Calculated properties

| compound | space group | case | functional | result |
|---|---|---|---|---|
| Sr₂ZnTeO₆ | C2/m, #12 | N_O (5-fold site), sublattice concentration 1/24 | r²SCAN | net magnetic moment of the simulation cell (spin only) 1 Bohr magnetons; largest local magnetic moment (spin contribution) 0.683 Bohr magnetons |
| Fe2Si | P-3m1 | Ga substituting for Si, 1 in 12 | GGA-PBEsol | D(E) averaged from about 0.4 eV below to about 0.4 eV above EF 0.707 states/eV per atom; spin polarization around the Fermi energy 22.40 %; net magnetic moment of the simulation cell (spin only) 23.23 Bohr magnetons; largest local magnetic moment (spin contribution) 2.525 Bohr magnetons |
| CaRh₂GaSi | P4/nmm, #129 | Zn_Ga, sublattice concentration 1/6 | HSE | D(E) averaged from about 0.4 eV below to about 0.4 eV above EF 0.272 states/eV per atom |
| BeZnGe₂As₄ (100) surface | I-4, #82 | thickness t = 13.8 Å | GGA-PBEsol | CBM depth below vacuum 4.35 eV |